First-principles data

Compound & Space group & System & Functional & Remark & Spin density integrated over the atom's Voronoi cell [electrons] \\
\hline
zinc-blende SiGe & F-43m & Zn on Si's site, an ordered alloy, charge 0, spin 1, about C3v symmetry, nucleus: Ge with 3 Si at 2.37 to 2.40 Å and 1 Zn at 2.46 Å, with the most spin, mean of 3 alike & DD-PBE0 on HSE06 geometries & probably depends on the cell's size & 0.129 \\